Calculated properties

Task: estimate the r2SCAN+rVV10 result for monoclinic AuNaSe2 (space group P21/c).
Answer: magnetization M 0.00 Bohr magnetons per atom

Task: estimate the r2SCAN+rVV10 result for rhombohedral Sc7NiBr12 (space group R-3) (remark: the magnetic order is undecided).
Answer: magnetization M 0.05 Bohr magnetons per atom